Simulation summary

Within r²SCAN, Zn$_{2}$Au$_{6}$Mg (P$\bar{3}$m1) is found to have an average interband ε₂ between 800 and 2500 nm of 33.
Within r²SCAN, Ba3Ir2Ga4 (C2/m) is found to have an average interband ε₂ between 800 and 2500 nm of 29.
Ga$_{5}$Ru$_{6}$Nb (Cmmm) was studied in r²SCAN, where its average interband ε₂ between 800 and 2500 nm equals 21.
Au$_{7}$PtPd$_{4}$ (P$\bar{3}$m1) was studied in r²SCAN, where its average interband ε₂ between 800 and 2500 nm equals 36.
Zr$_{2}$HfScN (P4/mmm) was studied in r²SCAN, where its average interband ε₂ between 800 and 2500 nm equals 34.
Within r²SCAN, Co$_{3}$MnTi$_{2}$ (Cmmm) is found to have an average interband ε₂ between 800 and 2500 nm of 18.
Within r²SCAN, SnPd$_{6}$La$_{2}$ (P$\bar{3}$m1) is found to have an average interband ε₂ between 800 and 2500 nm of 28.
Within r²SCAN, Co$_{2}$HfB$_{2}$ (I4/mmm) is found to have an average interband ε₂ between 800 and 2500 nm of 19.
CrRh$_{2}$Ge (I4/mmm) was studied in r²SCAN, where its average interband ε₂ between 800 and 2500 nm equals 24.
Ta$_{5}$As$_{4}$ (I4/m) was studied in r²SCAN, where its average interband ε₂ between 800 and 2500 nm equals 36.
YMgSi (P-62m) was studied in r²SCAN, where its average interband ε₂ between 800 and 2500 nm equals 21.
Cu$_{2}$EuGe$_{2}$ (I4/mmm) was studied in r²SCAN, where its average interband ε₂ between 800 and 2500 nm equals 34.
Sn$_{6}$Ni$_{6}$Sc (P6/mmm) was studied in r²SCAN, where its average interband ε₂ between 800 and 2500 nm equals 32.
Hf2Pd9Ag (P4/mmm) was studied in r²SCAN, where its average interband ε₂ between 800 and 2500 nm equals 23.
Within r²SCAN, RhMgSi$_{2}$ (Cmcm) is found to have an average interband ε₂ between 800 and 2500 nm of 17.
Within r²SCAN, Pt$_{3}$Pd$_{2}$W (P2/m) is found to have an average interband ε₂ between 800 and 2500 nm of 63.
Within r²SCAN, Ca2Ag3AlGe4 (P-4m2) is found to have an average interband ε₂ between 800 and 2500 nm of 18.
RhMg$_{6}$Sb$_{2}$ (P$\bar{6}$2m) was studied in r²SCAN, where its average interband ε₂ between 800 and 2500 nm equals 22.
Al$_{2}$PdCo (P4/mmm) was studied in r²SCAN, where its average interband ε₂ between 800 and 2500 nm equals 9.9.
Within r²SCAN, Hf$_{2}$AsPS$_{2}$ (Imm2) is found to have an average interband ε₂ between 800 and 2500 nm of 8.3.
Ni$_{2}$Ba$_{3}$Sb$_{4}$ (C2/m) was studied in r²SCAN+rVV10, where its average interband ε₂ between 800 and 2500 nm equals 12.
Within r²SCAN, PtNi$_{2}$Co (I4/mmm) is found to have an average interband ε₂ between 800 and 2500 nm of 40.
V$_{2}$S (P4/nmm) was studied in r²SCAN+rVV10, where its average interband ε₂ between 800 and 2500 nm equals 46.
Sn$_{3}$Rh$_{4}$Y (R$\bar{3}$m) was studied in r²SCAN, where its average interband ε₂ between 800 and 2500 nm equals 31.